DFT results

* AgBiOTe (100) surface (#129), 4.1 Å thin film: DFT-PBEsol surface energy per unit area 0.5 J/m2
* CuPt-ordered Al$_{0.5}$Ga$_{0.5}$As (11$\bar{2}$0) surface (#160), 6.1 Å thin film: DFT-PBE surface energy per unit area 0.7 J/m2
* orthorhombic NiGe (Pnma), (100) surface, 8.0 Å film: DFT (LDA) (remark: doubtful: it includes the strain energy of another functional's geometry) surface energy per unit area 2.3 J/m2
* NiAgCu$_{4}$ (010) surface (#8), 5.5 Å thin film: RPBE surface energy per unit area 1.4 J/m2
* W$_{5}$Mo$_{2}$ (100) surface (#69), 6.3 Å thin film: DFT-PBEsol (remark: doubtful: the cells may differ in a second way, such as a distortion that only some of them made, so their differences needn't come from the stated change) surface energy per unit area 4.0 J/m2
* CoNiSi$_{4}$ (100) surface (#12), 12.4 Å thin film: DFT (LDA) (remark: doubtful: it includes the strain energy of another functional's geometry) surface energy per unit area 1.6 J/m2
* MgCdSSe (11$\bar{2}$0) surface (#156), 8.3 Å thin film: MACE-MPA-0+D3(BJ) (machine-learned potential) surface energy per unit area 0.5 J/m2
* Li2MgPb (P63/mmc), (0001) surface, 13.0 Å film: PET-OMat-S (machine-learned potential) surface energy per unit area 0.3 J/m2
* TlYS$_{2}$ (11$\bar{2}$0) surface (#166), 5.9 Å thin film: DFT (LDA) (remark: doubtful: it includes the strain energy of another functional's geometry) surface energy per unit area 0.9 J/m2
* ordered AlAs$_{0.25}$Sb$_{0.75}$ (010) surface (#8), 4.3 Å thin film: SevenNet-0 (machine-learned potential) surface energy per unit area 0.4 J/m2
* akimotoite (MgSiO$_{3}$), (10$\bar{1}$1) slab, 11.7 Å thin film: PET-MAD-S 1.6+D3(BJ) (machine-learned potential) surface energy per unit area 2.2 J/m2
* TlIn (11$\bar{2}$0) surface (#166), 10.4 Å thin film: PET-OMat-S (machine-learned potential) surface energy per unit area 0.3 J/m2
* 2H-ZnSe (10$\bar{1}$0) surface, 3.4 Å thin film: DFT-PBEsol surface energy per unit area 0.3 J/m2; vs measured: ZnSe (F-43m): surface energy = 0.6 J/m² ((110) face, fracture energy, fracture experiments)
* TaMo$_{2}$ (001) surface (#63), 9.0 Å thin film: WC (remark: doubtful: it includes the strain energy of another functional's geometry) surface energy per unit area 3.2 J/m2
* KNi$_{2}$Se$_{2}$ (100) surface (#139), 5.8 Å thin film: WC surface energy per unit area 0.6 J/m2
* ordered Mg$_{0.5}$Zn$_{0.5}$Se (11$\bar{2}$0) surface (#160), 8.1 Å thin film: RPBE surface energy per unit area 0.3 J/m2
* bcc Cr (001) surface, 7.0 Å thin film: MEAM (force field) surface energy per unit area 2.4 J/m2; vs measured: Cr (Im-3m): mean surface energy = 2.3 J/m² (solid-vapor, at the melting point)
* WMo$_{2}$ (001) surface (#63), 4.4 Å thin film: DFT-PBEsol surface energy per unit area 3.1 J/m2
* chalcopyrite CuInTe$_{2}$ (110) surface, 4.5 Å thin film: DFT-r2SCAN surface energy per unit area 0.3 J/m2
* TiAl (P4/nmm), (100) surface, 7.0 Å film: DFT-PBEsol surface energy per unit area 1.8 J/m2
* HAlO$_{2}$ (001) surface (#205), 11.9 Å thin film: MACE-MPA-0 (machine-learned potential) surface energy per unit area 0.7 J/m2; vs measured: HAlO2 (boehmite, Cmcm): mean surface energy = 0.5 J/m²
* ordered AlP$_{0.5}$As$_{0.5}$ (11$\bar{2}$0) surface (#160), 7.9 Å thin film: PBE+D4 surface energy per unit area 1.0 J/m2
* ScCoSn (110) surface (#69), 6.8 Å thin film: DFT-PBEsol surface energy per unit area 1.3 J/m2
* Co$_{2}$PdNi$_{2}$ (110) surface (#107), 5.3 Å thin film: MACE-MPA-0 (machine-learned potential) surface energy per unit area 2.0 J/m2